First-principles data

compound	space group	system	functional	result
PtPdGe2	P2_1/m	-1.5% strain applied along the [010] axis	DFT-LDA	density of states within about 0.2 eV of the Fermi level 0.260 states/eV per atom
MnAuNiGe	F-43m	-	r2SCAN meta-GGA	density of states within about 0.2 eV of the Fermi level 0.502 states/eV per atom; mean Fermi velocity 5.343 10⁵ m/s; spin polarisation near the Fermi level -17.00 %; largest spin moment on one atom 3.880 μB